formula & symmetry & system & functional & remark & result \\
\hline
InB$_{3}$PSb$_{3}$ & Pmm2, #25 & - & HSE06 hybrid DFT & - & density of states within about 0.2 eV of the Fermi level 0.197 states/eV per atom \\
Heusler TiPd$_{2}$In & - & - & r2SCAN meta-GGA & without LO-TO splitting & highest zone-center phonon frequency 188 cm⁻¹ \\
BeCd3SeTe3 & Amm2 & - & r2SCAN meta-GGA & - & static dielectric constant 10.2 \\
CoAuBi$_{3}$ & P2$_{1}$/m, #11 & +2% biaxial strain in the (001) plane & rev-vdW-DF2 & - & density of states within about 0.2 eV of the Fermi level 0.623 states/eV per atom \\